1. non-crystalline InGaZnO₄ formed by cooling at 3 kelvin per picosecond, Ga atom (bonded to 4 O; 3.15 Å from the defect) at an O vacancy (charge +2; the missing O was bonded to 2 In and 1 Ga; nearest metals In at 2.5 Å, In at 2.6 Å, Ga at 2.6 Å, Ga at 3.2 Å and Zn at 3.2 Å): HSE06 on r2SCAN geometries (remark: such values missed their lab check; a learned potential made the glass) ⁷¹Ga NMR quadrupolar coupling parameter C_Q 14.7 MHz